First-principles data

β-Si3N4(0001) with 6.0 NH2 and 6.0 NH per nm², band of the antisymmetric deformation of CH3 bonded to C (2 modes per cell) at the reacting site after the step N-H* + Si(nPr)Cl3 → N-Si(nPr)Cl2* + HCl, 1.5 nm² cell by rev-vdW-DF2 (remark: not checked against measurements; the product may have lower forms) → infrared band strength per cell for out-of-plane polarisation 5.0 km/mol
dimerized Si(100)-(2×1) slab with one Si–NH$_{2}$ and one Si–H bond per dimer (all Si–NH$_{2}$ on the same side of the row), band of the antisymmetric N-H stretch of NH2 bonded to Si (4 modes per cell) at the reacting site before the step N-H* + MoO2Cl2 → N-MoO2Cl* + HCl, computational cell 1.2 nm² in area by r2SCAN+rVV10 (remark: not checked against measurements; this method's intensities are noisy on Si and Ge, and weak ones by twofold or more) → infrared band strength per cell for out-of-plane polarisation 2.2 km/mol
(101) surface of α-cristobalite SiO$_{2}$ with 4.9 Q³ silanols/nm², band of the bend of OH bonded to Si (the 2nd highest in wavenumber of 3 such; one mode per cell) at the reacting site after the step O-H* + Si(nPr)(OMe)3 → O-Si(nPr)(OMe)2* + MeOH, computational cell 1.6 nm² in area by PBEsol (remark: not checked against measurements; the product may have lower forms; rough, from few k-points) → in-plane infrared intensity I$_{x}$ + I$_{y}$ per cell 73 km/mol
otherwise H-covered Ge(001)-2×1, with its top layer of Si, band of the rock of SiH2 bonded to two Ge (one mode per cell) at the reacting site before the step Cl* + H* → HCl(g) (with both atoms from the first of two neighbouring top atoms that aren't dimerised (SiH-Cl and SiH-H); each site atom also has an outer H), computational cell 2.6 nm² in area by PBEsol (remark: not checked against measurements) → infrared band strength per cell for out-of-plane polarisation 0.0 km/mol
hydroxylated α-Al2O3(0001), with 15.3 bridging OH per nm², band of the rock of CH3 bonded to Si (mixed with the bend of OH bonded to two Al; the highest in wavenumber of 3 such; 3 modes per cell) at the reacting site after the step O-H* + SiMe3Cl → O-SiMe3* + HCl, 1.4 nm² cell by rev-vdW-DF2 (remark: not checked against measurements; the product may have lower forms) → infrared band strength per cell for out-of-plane polarisation 42 km/mol
AlN(10-10), with one NH2 on each top Al and one H on each top N, band of the antisymmetric deformation of CH3 bonded to Si (6 modes per cell) at the reacting site after the step N-H* + SiMe3(NMe2) → N-SiMe3* + HNMe2, 0.9 nm² cell by PBEsol (remark: not checked against measurements; the product may have lower forms) → infrared band strength per cell for out-of-plane polarisation 11 km/mol
amorphous HfO2 with 6.7 F per nm², band of the skeletal bend at Hf bonded to five F and O (mixed with the skeletal bend at Hf bonded to two F and four O; 2 modes per cell), 1.2 nm² cell by PBEsol (remark: not checked against measurements; one small patch, and a learned potential made the glass; less sure, as it couples to atoms that were held; rough, from few k-points) → in-plane infrared intensity I$_{x}$ + I$_{y}$ per cell 60 km/mol